First-principles data

Q: What does r²SCAN give for La3Y3TaNbO14 (P1)?
A: The mean distance from Nb to its 6 nearest neighbours is 1.989 Å.